Computed values

OsRuP4 (P2/m), (110) surface, 7.5 Å film by BLYP (remark: doubtful: it includes the strain energy of another functional's geometry) -> surface energy σ 1.0 J/m^2
tetragonal Nb4CrN5(001) (I4/m, no. 87), 8.6 Å slab by HSE (remark: doubtful: it includes the strain energy of another functional's geometry) -> surface energy σ 1.4 J/m^2
tetragonal AgIn4(001) (I4/m, no. 87), 4.9 Å slab by GGA-PBEsol -> surface energy σ 0.5 J/m^2
C40 niobium disilicide(0001), 8.8 Å slab by LDA (remark: doubtful: it includes the strain energy of another functional's geometry) -> surface energy σ 2.6 J/m^2
cubic BaAgSn(001) (P2_13, no. 198), 14.5 Å slab by SevenNet-0 (machine-learned potential) -> surface energy σ 0.4 J/m^2
monoclinic CoNiInSb(100) (P2_1, no. 4), 9.7 Å slab by HSE12s (remark: doubtful: it includes the strain energy of another functional's geometry) -> surface energy σ 0.7 J/m^2
hexagonal Ti4AlSnC2(11-20) (P-6m2, no. 187), 7.7 Å slab by GGA-PBEsol -> surface energy σ 2.5 J/m^2
monoclinic NiAu5(100) (C2/m, no. 12), 8.7 Å slab by r²SCAN -> surface energy σ 1.0 J/m^2
Ag2GaAl6 (C2/m), (100) surface, 16.9 Å film by WC (remark: doubtful: it includes the strain energy of another functional's geometry) -> surface energy σ 1.1 J/m^2
tetragonal AgCu2(101) (I4/mmm, no. 139), 10.6 Å slab by r²SCAN -> surface energy σ 1.4 J/m^2
anticotunnite lithia(010), 7.7 Å slab by optB88-vdW -> surface energy σ 1.0 J/m^2
YIr4Ga6 (I-42m), (001) surface, 4.6 Å film by HSE (remark: doubtful: it includes the strain energy of another functional's geometry) -> surface energy σ 1.7 J/m^2
cubic MgTiAuAg(110) (F-43m, no. 216), 4.6 Å slab by HSE (remark: doubtful: it includes the strain energy of another functional's geometry) -> surface energy σ 1.2 J/m^2
orthorhombic CuFe2S3(010) (Pnma, no. 62), 9.6 Å slab by GGA-PBEsol (remark: doubtful: this method may have relaxed the cell to another structure than the given one) -> surface energy σ 0.9 J/m^2
tetragonal BaPd4Ge4(001) (I4/m, no. 87), 4.8 Å slab by HSE (remark: doubtful: it includes the strain energy of another functional's geometry) -> surface energy σ 0.7 J/m^2
cubic MgRh4Se8(001) (F-43m, no. 216), 5.2 Å slab by PET-MAD-S 1.6 (machine-learned potential) -> surface energy σ 0.4 J/m^2
trigonal Rb2YScS4(11-20) (P-3m1, no. 164), 9.8 Å slab by HSE -> surface energy σ 0.5 J/m^2
rhombohedral Sr2RhGa(11-20) (R3m, no. 160), 4.3 Å slab by GGA-PBEsol -> surface energy σ 0.6 J/m^2
trigonal PtNi2Cu3(11-20) (P3m1, no. 156), 7.8 Å slab by optPBE-vdW (remark: doubtful: it includes the strain energy of another functional's geometry) -> surface energy σ 1.8 J/m^2
InGa2B2Sb5 (R3m), (11-20) surface, 8.2 Å film by GGA-PBEsol -> surface energy σ 0.4 J/m^2
monoclinic Hf2CoNi6(001) (C2/m, no. 12), 5.9 Å slab by GGA-PBEsol -> surface energy σ 2.5 J/m^2
tetragonal TaMo(110) (I4/mmm, no. 139), 8.0 Å slab by r²SCAN+SOC (remark: doubtful: it includes the strain energy of another functional's geometry) -> surface energy σ 3.4 J/m^2
tetragonal Na2CdTiO4(100) (I-4, no. 82), 7.6 Å slab by HSE -> surface energy σ 1.0 J/m^2
rhombohedral calcium hafnium oxide(0001) (R-3, no. 148), 10.1 Å slab by HSE -> surface energy σ 0.9 J/m^2
orthorhombic ZrPdGe(001) (Pnma, no. 62), 11.5 Å slab by r²SCAN+D3(BJ)-ATM -> surface energy σ 2.5 J/m^2
LaScRhSi2 (I-4m2), (100) surface, 4.2 Å film by HSE (remark: doubtful: it includes the strain energy of another functional's geometry) -> surface energy σ 1.4 J/m^2
TiAu3Zn2 (P4/mmm), (110) surface, 10.8 Å film by SCAN+rVV10 (remark: doubtful: it includes the strain energy of another functional's geometry) -> surface energy σ 1.4 J/m^2
orthorhombic ZrAsS(100) (Immm, no. 71), 5.4 Å slab by HSE (remark: doubtful: it includes the strain energy of another functional's geometry) -> surface energy σ 1.1 J/m^2
TiNbSi4 (F222), (110) surface, 6.2 Å film by r²SCAN (remark: doubtful: it includes the strain energy of another functional's geometry) -> surface energy σ 2.5 J/m^2
tetragonal Nb4O5(001) (P4_2/nmc, no. 137), 4.8 Å slab by PET-OMat-S (machine-learned potential) -> surface energy σ 1.7 J/m^2
rhombohedral Pd2AuSn4(0001) (R-3m, no. 166), 9.2 Å slab by HSE (remark: doubtful: it includes the strain energy of another functional's geometry) -> surface energy σ 0.9 J/m^2
trigonal Ru2IrO6(10-11) (P-3m1, no. 164), 11.2 Å slab by BEEF-vdW (remark: doubtful: it includes the strain energy of another functional's geometry) -> surface energy σ 0.6 J/m^2